formula & space group & case & method & surface formation energy [J/m^2] \\
\hline
ScAlN2 & Pmc21 & (010) surface & r²SCAN & 1.84 \\
Ca3Ga2Ge4O14 (1 1 0) surface & C2, monoclinic & - & r²SCAN & 1.17 \\
orthorhombic perovskite CaVO3 (1 2 1) surface & - & - & r²SCAN & 1.07 \\
C6H8N4S (1 0 -1) surface & P21/c, monoclinic & - & r2SCAN+rVV10 & 0.18 \\
CaPt4Ga2 & P42/mnm & (311) surface & PBEsol & 1.53 \\
Hf4Ru5In (11-20) surface & R-3m, rhombohedral & - & r²SCAN & 2.40 \\
Ag2Zn(CO3)2 (01-15) surface & R-3, rhombohedral & - & r²SCAN & 0.38 \\
CsPrZnSe3 (0 1 1) surface & Cmcm, orthorhombic & - & r2SCAN+rVV10 & 0.48 \\